Computed values

Al<sub>2</sub>O<sub>4</sub>Zn spinel, gap: G0W0 | G0W0 from r2SCAN | theoretical lowest direct QP bandgap (G0W0, before subtracting the exciton binding energy) 7.28 eV
orthorhombic Cl<sub>2</sub>Pb, gap: G0W0 | G0W0 from r2SCAN | theoretical lowest direct QP bandgap (G0W0, before subtracting the exciton binding energy) 5.77 eV